{"formula": "TiGe2SiO8", "sg": "Pmmn", "xc": "DFT-PBEsol", "volume per atom [Å3/atom]": 9.3}